First-principles data

GeNi3Pd3Si2 (P-6, #174) by MACE-MPA-0 (machine-learned potential) -> formation energy per atom -0.57 eV atom⁻¹